[BEEF-vdW] CdGa₅Al₅O₁₆ (Cm): calculated widest DOS gap near the Fermi level EF = 2.733 eV, calculated E_gap (HOMO-LUMO) = 2.733 eV
[DFT-PBEsol] Cs₃Ag₂Cl₃Br₂ (I4/mmm): average volume per atom = 35.3 Å³ per atom
[DFT-PBEsol] Li₂Nb₂Se₃S (112̄0) surface (P3m1), 8.6 Å thick: conduction band minimum below the vacuum level = 4.16 eV
[PET-OMAD-S+D3(BJ) (machine-learned potential)] Cd₅HgSe₆ (P31m): ΔEf = -0.42 eV atom⁻¹
[DFT-PBEsol] Au₅CuSn₆ (101̄0) surface (P3̄1m), 12.9 Å thick: surface energy γ = 0.77 J m-2
[DFT-HSE06] Nb₂O₅ (P1̄), Ru replacing Nb (Ru_{Nb}), 1 out of 8: substitutional energy = 7.31 eV
[DFT (LDA)] A15 Mo₃Si (Pm3̄n), Re replacing Si (Re_{Si}), 1 out of 8 (remark: doubtful: it includes the strain energy of another functional's geometry): substitutional energy = 2.33 eV
[SOGGA] HNiOCl (P63mc), (11-20) surface, 8.3 Å film: conduction band minimum below the vacuum level = 5.69 eV
[DFT-r2SCAN] Hf2FeCo6 (C2/m): a = 4.743 angstrom, b lattice parameter = 8.068 angstrom, unit cell dimension c = 6.298 angstrom, theoretical density = 10.96 g/cc, mean nearest-neighbour (NN) spacing = 2.464 angstrom, ∠(a, c) of the conventional cell = 105.5 degrees
[BEEF-vdW] YIr₃AlB (P6₃/mmc): elastic-constant Debye temperature TD = 365.2 K
[HISS] Nb₃WSe₈ (Cm), isolated sheet, 1 layer thick: calculated E_gap = 0.00 eV
[DFT-PBEsol] Sn2PtS5Se, neutral S vacancy (site 3 of 5) in a sheet, 27-atom cell, from the pure elements: formation energy E_f = 1.97 eV
[DD-r2SCANH] SrV₃O₇ (Pmmn), P replacing O (P_{O}) (2-fold site), 1 out of 28: calculated widest DOS gap near the Fermi level EF = 3.524 eV, calculated E_gap (HOMO-LUMO) = 3.524 eV, net magnetic moment of the simulation cell (spin only) = 11 Bohr magnetons, largest on-site spin moment = 1.043 Bohr magnetons
[DFT-r2SCAN] NiCu₅ (Amm2): a = 4.125 angstrom, b lattice parameter = 2.518 angstrom, unit cell dimension c = 12.99 angstrom
[PET-MAD-S 1.6 (machine-learned potential)] HfPd₂Si₂ (I4/mmm) (remark: doubtful: the cell is unstable against strain in DFT): Hill-averaged shear modulus GH = 43.89 GPa, aggregate Young's modulus Y (VRH) = 121.6 GPa, elastic stiffness c11 = 199.6 GPa, elastic stiffness c12 = 162.6 GPa, elastic stiffness c13 = 148.9 GPa, elastic stiffness c33 = 279.3 GPa
[r2SCAN+rVV10] Ag₂Al (P4/nmm): average volume per atom = 16.5 Å³ per atom
[DFT-r2SCAN] LaCuIn (P31m): density of states within about 0.4 eV of the Fermi energy = 0.603 states/eV per atom
[PET-OMat-S (machine-learned potential)] LiCaGaN₂ (P2₁/c), As replacing N (As_{N}) (site 2 of 2), 1 out of 16: substitutional energy = 2.02 eV
[DFT (LDA)] CuAuO₂ (I4₁22), Sn replacing Au (Sn_{Au}), 1 out of 8: density of states within about 0.4 eV of the Fermi energy = 0.467 states/eV per atom
[r2SCAN+D3(BJ)] Ga₂SeS (R3m), isolated sheet, layer count 3: energy of cleavage = 0.28 J m-2
[r2SCAN+D3(BJ)] HfTiSnS₆ (Cm): average volume per atom = 21.7 Å³ per atom
[r2SCAN+rVV10] CrNi₄ (I4/m): density of states within about 0.2 eV of the Fermi energy = 1.199 states/eV per atom
[r2SCAN+D3(BJ)] AlB₂P₃ (P6₃mc), Ga replacing B (Ga_{B}) (site 2 of 2), 1 out of 16: calculated widest DOS gap near the Fermi level EF = 0.428 eV, calculated E_gap (HOMO-LUMO) = 0.428 eV
[optB88-vdW] RhCoCuAl₃ (C2), Ni replacing Rh (Ni_{Rh}), 1 out of 4 (remark: doubtful: it includes the strain energy of another functional's geometry): substitutional energy = 0.74 eV